First-principles data

## triclinic GaAuBrI<sub>3</sub> (P1, No. 1), freestanding sheet, 1 layer
r2SCAN+D3(BJ) results
ΔE<sub>f</sub>: -0.58 eV/atom

## monoclinic InAg (P2<sub>1</sub>/m, No. 11)
LDA results
remark: doubtful: it includes the strain energy of another functional's geometry
ΔE<sub>f</sub>: -0.02 eV/atom

## hexagonal Zn<sub>2</sub>CoHf<sub>6</sub> (P-62m, No. 189)
BLYP results
remark: doubtful: it includes the strain energy of another functional's geometry
ΔE<sub>f</sub>: -0.19 eV/atom

## rhombohedral ZnCo<sub>2</sub>Y (R3m, No. 160)
mBEEF results
remark: doubtful: it includes the strain energy of another functional's geometry
ΔE<sub>f</sub>: -0.21 eV/atom

## tetragonal InPd<sub>5</sub>AgSb (I4mm, No. 107)
PET-OMAD-S (machine-learned potential) results
ΔE<sub>f</sub>: -0.31 eV/atom

## hexagonal Ni<sub>6</sub>Ge<sub>2</sub>Si (P-62m, No. 189)
MACE-MPA-0 (machine-learned potential) results
ΔE<sub>f</sub>: -0.40 eV/atom

## monoclinic Pt<sub>2</sub>BaAsSb (P2<sub>1</sub>/m, No. 11)
r2SCAN-L results
remark: doubtful: it includes the strain energy of another functional's geometry
ΔE<sub>f</sub>: -0.85 eV/atom

## Pb2CdSe3 (P-3m1)
mBEEF results
remark: doubtful: it includes the strain energy of another functional's geometry
ΔE<sub>f</sub>: -0.51 eV/atom

## orthorhombic ordered Rb<sub>0.5</sub>Li<sub>0.5</sub>Br (Immm, No. 71)
MACE-MPA-0+D3(BJ) (machine-learned potential) results
ΔE<sub>f</sub>: -1.90 eV/atom

## orthorhombic MgFr<sub>2</sub>SeS (Ima2, No. 46)
MS-PBEl results
ΔE<sub>f</sub>: -1.26 eV/atom

## PtNi5 (P4/mmm)
mBEEF results
remark: doubtful: it includes the strain energy of another functional's geometry
ΔE<sub>f</sub>: -0.02 eV/atom

## tetragonal RhHf<sub>5</sub>Sb<sub>2</sub> (I4/mcm, No. 140)
PET-MAD-S 1.6 (machine-learned potential) results
ΔE<sub>f</sub>: -0.62 eV/atom

## Sr2MgP2 (Cmc21)
PET-OMat-S (machine-learned potential) results
ΔE<sub>f</sub>: -1.04 eV/atom

## LaYAu8Ag4 (P4/mmm)
GGA-PBEsol results
ΔE<sub>f</sub>: -0.40 eV/atom

## MnFeHfSi2 (I-4m2)
HSE results
remark: doubtful: it includes the strain energy of another functional's geometry
ΔE<sub>f</sub>: -0.35 eV/atom

## orthorhombic Cu<sub>5</sub>Au (Cmmm, No. 65)
GGA-PBEsol results
ΔE<sub>f</sub>: -0.02 eV/atom